{"compound": "amorphous In-Ga oxide (In:Ga = 3:1)", "system": "In atom (bonded to 6 O at 2.11 to 2.45 Å), defect-free, quenched sample 4", "method": "LAK on r2SCAN geometries", "remark": "such values missed their lab check, which had only other elements; a learned potential made the glass", "¹¹⁵In NQCC (C_Q) [MHz]": -117}